Calculated properties

## beta-Si3N4 (space group P63/m, hexagonal), Hg-on-Si substitution, charge -1, spin 1/2, about Cs symmetry, nucleus: Hg with 4 N at 2.07 to 2.16 Å, part of the defect, 2.16 Å from the atom with the most spin
DD-PBE0 on HSE06 geometries results
net spin on the atom (in its Voronoi cell): 0.150 electrons

## amorphous indium gallium zinc oxide with an atomic ratio of In:Ga:Zn = 3:1:1, Zn atom (bonded to 6 O; 3.62 Å from the defect) at an O vacancy (charge 0; the missing O was bonded to 2 In and 2 Zn; nearest metals Zn at 1.4 Å, Zn at 1.5 Å, In at 2.4 Å, In at 2.6 Å and Zn at 3.6 Å)
HSE06 on r²SCAN geometries results
remark: such values missed their lab check; a learned potential made the glass; the sign means little, as η is near 1
quadrupole coupling C_Q of ⁶⁷Zn: 16.4 MHz

## Al2Pt (space group Fm-3m, cubic), Au-on-Pt substitution
PBEsol on r²SCAN geometries results
remark: not checked against measurements
solution energy (against bulk Au and bulk Pt): 1.17 eV

## LuAl2 (space group Fd-3m, cubic), single additional Lu atom, kick-out configuration on an Al site
PBEsol + defect scattering theory results
remark: not checked against measurements; less reliable, as a host atom has left its site
residual resistivity in the dilute limit: 52.8 μΩ cm per at.%

## monoclinic ZrO2, C–Cl complex (C_O–Cl_O), charge 0, spin 1/2, on the O site with 4 Zr at a mean 2.21 Å and the O site with 3 Zr at a mean 2.09 Å, about C1 symmetry, nucleus: Zr with 6 O at 2.07 to 2.36 Å and 1 C at 2.21 Å, 2.21 Å from the atom with the most spin
PBEsol on HSE06 geometries results
remark: this charge is never the stable one
quadrupole coupling eQVzz/h of ⁹¹Zr: -27.1 MHz
net spin on the atom (in its Voronoi cell): 0.090 electrons

## dissociation of adsorbed SiBr2CH3 into SiBrCH3* and Br* on Si-terminated Mo5Si3(110)
rev-vdW-DF2 results
remark: this method missed its lab check; the saddle is mainly another motion than the bond's breaking
activation barrier from the adsorbed reactant: 0.19 eV

## S-for-Si substitution at the commensurate tetragonal MoSi2(110)/bcc Ta(110) interface, most open Si site substituted, 1 solute/1.06 nm², supercell of 3:7 surface cells, relative rotation 24.7°, strain in Ta 1.4% and -3.1%
r2SCAN results
remark: not checked against measurements; an idealized interface, with no sites tried inside the Ta
segregation energy from a substitutional site in bulk MoSi2 (negative if bound): -0.86 eV

## fluorine-terminated m-HfO2(-111) with a F surface density of 18.3 nm⁻², reaction Hf* + F* + C2H6(g) → Hf(C2H5)* + HF(g) at a top Hf atom (originally bonded to 6 F; already out on the surface, 6.3 Å from its lattice site), on a reconstructed surface, cell area 1.31 nm²
ωB97M-V//r²SCAN+rVV10 results
remark: not checked against measurements; the surface has many rebuilt forms, and lower ones may exist; the surface is metastable, as it has a lower form
reaction energy of the ligand's uptake: 2.32 eV